DFT results

| Formula | Symmetry | Method | T$_N$ [K] | Magnetic transition temperature (MFA) [K] | Paramagnetic Curie–Weiss temperature [K] | Width of the magnon spectrum [meV] |
|---|---|---|---|---|---|---|
| cubic Ra$_2$NiWO$_6$ | Fm$\bar{3}$m | r2SCAN+U | 28 | 38 | -40 | 10 |